First-principles data

W2S3Se (Cm), sheet, 1 layer; rev-vdW-DF2 (remark: doubtful); ionisation energy: 5.9 eV
(100)-oriented Al₂PdFe₂B₂ surface (No. 65), 7.2 Å thin film; PET-OMat-S (machine-learned potential); specific surface energy: 2.4 J/m²
BeCs₄P₂ (No. 166); HSE; computed smallest direct gap: 1.990 eV
(100)-oriented GeSi₃ surface (No. 59), 7.8 Å film with H-terminated surfaces; HISS; ionisation energy: 5.3 eV